First-principles data

HfSbTe [Immm]
functional: SevenNet-0 (machine-learned potential)
remark: doubtful: it relaxed to a cell whose proportions differ from the given one's by over 8%
lowest optical phonon at the zone centre (negative if imaginary): 50.96 cm⁻¹